At the DD-RSH-CAM level, interstitial B in In4AsP3 (space group P-43m) (an ordered alloy) shows a nearest-neighbour B–P distance, charge state +3 of 1.94 Å and a nearest-neighbour B–P distance, charge state +1 of 1.74 Å.
At the r²SCAN level, interstitial B in zinc blende AlP (space group F-43m) (remark: this charge state isn't settled) shows a nearest-neighbour B–P distance, charge state -1 of 1.82 Å.